r²SCAN+rVV10 gives the band of the O-H stretch of weakly hydrogen-bonded OH bonded to Si (one mode per cell) at the reacting site after the step O-H* + HfCl4 → O-HfCl3* + HCl on α-quartz SiO2(0001) with 9.7 geminal silanols per nm² (1.4 nm² cell) (remark: not checked against measurements; the product may have lower forms) an infrared intensity per cell for polarization perpendicular to the surface of 73 km/mol.